Simulation summary

NbTi2Ge6 in C222, no. 21 (under biaxial strain of -3% in the (010) plane) was studied in PET-OMat-S (machine-learned potential), where its energy relative to the unstrained cell equals 28.77 meV/atom and its mean in-plane stress, positive in tension equals -9.786 GPa.
wurtzite CdS in P63mc (+1.5% biaxial strain in the (0001) plane, other dimensions held) was studied in SevenNet-0 (machine-learned potential), where its energy relative to the unstrained cell equals 4.014 meV/atom and its mean in-plane stress, positive in tension equals 1.560 GPa.
Within PET-OMat-S (machine-learned potential), CoIrMn2 in C2/m, no. 12 (under biaxial strain of +2% in the (001) plane) (remark: not the ground state) is found to have an energy relative to the unstrained cell of 4.723 meV/atom and a mean in-plane stress, positive in tension of 2.899 GPa.
Ga3In2P4As in Imm2, no. 44 (under biaxial strain of +0.8% in the (010) plane) was studied in PET-OMat-S+D3(BJ) (machine-learned potential), where its energy relative to the unstrained cell equals 1.376 meV/atom and its mean in-plane stress, positive in tension equals 1.172 GPa.